First-principles data

When (C4H4N2)(C2I2F4) (P-1) is calculated with DFT-HSE06, the calculated bandgap is 4.46 eV.

We ran DFT-r2SCAN on Pd3Sc4Ge (R-3m) and found that its average Sc Bader charge is 1.57 e, its average Pd Bader charge is -1.59 e and its average Ge Bader charge is -1.52 e.

We ran r²SCAN + SOC on Sr2Ge2Se5 (P21/c) and found that its valence-band spin splitting Δ_v is 0.00 meV, its VB spin-splitting coefficient α is 0.00 eV Å, its energy separation of the spin-split conduction bands is 0.00 meV and its coefficient α of the linear-in-k spin splitting in the conduction band is 0.00 eV Å.

When VTiO4 (C222_1) is calculated with DFT-HSE06, the calculated bandgap is 1.57 eV.